Calculated properties

[DFT (PBEsol)] NbNiCuAl [P63mc], on the lattice of ZrNiCuAl: ρ(300 K) = 107.3 μΩ-cm